Simulation summary

crystal & system & method & remark & result \\
\hline
bare monoclinic HfO2(-111) & reaction ZnEt2 → ZnEt* + Et* (dissociative adsorption), 1.31 nm² cell & transition-state theory on HSE06-D3(BJ)//r2SCAN+rVV10 & r2SCAN+rVV10 missed its lab check on barriers; a higher saddle may lie on the way; a lower path may exist & log10 of the rate constant of crossing the barrier in s⁻¹ (from the adsorbed state, 100 °C) 3.5; log10 of the rate constant of crossing the barrier in s⁻¹ (from the adsorbed state, 200 °C) 5.4; log10 of the rate constant of crossing the barrier in s⁻¹ (from the adsorbed state, 300 °C) 6.6; log10 of the rate constant of crossing the barrier in s⁻¹ (from the adsorbed state, 400 °C) 7.5 \\
gaseous BMe3(thf) & name: trimethyl(tetrahydrofuran)boron & G0W0@ωB97X-D3(BJ)//ωB97X-D3(BJ) & not checked against measurements & binding energy of occupied level 17 (counted from the highest, with levels of like energy grouped) 20.5 eV; binding energy of occupied level 18 (counted from the highest, with levels of like energy grouped) 21.1 eV; binding energy of occupied level 19 (counted from the highest, with levels of like energy grouped) 22.3 eV; binding energy of occupied level 20 (counted from the highest, with levels of like energy grouped) 24.5 eV; binding energy of occupied level 21 (counted from the highest, with levels of like energy grouped) 25.7 eV; binding energy of occupied level 22 (counted from the highest, with levels of like energy grouped) 32.8 eV \\
antipolar orthorhombic (Pbca) Hf0.5Zr0.5O2 with Ba on 6.25% of the cation sites and compensating vacancies on 3.12% of the O sites & clamped to the polar phase's (001) plane at 0% biaxial strain, in its own lowest orientation, one quasi-random Hf15Zr15Ba2O62 cell & GGA-PBEsol & not checked against measurements & shortest edge of the pseudocubic cell 5.033 Å; middle edge of the pseudocubic cell 5.111 Å; longest edge of the pseudocubic cell 5.286 Å \\
one adsorbed Co atom on a (110)-oriented Cu substrate compressed by 1.5% along both in-plane directions & - & transition-state theory on r2SCAN+rVV10 & not checked against measurements; the prefactor is assumed, and may be tenfold off & rate per path of exchange with a surface atom (25 °C) 7.1e+06 s⁻¹; rate per path of exchange with a surface atom (100 °C) 9.6e+07 s⁻¹; rate per path of exchange with a surface atom (250 °C) 1.9e+09 s⁻¹; rate per path of exchange with a surface atom (400 °C) 9.7e+09 s⁻¹ \\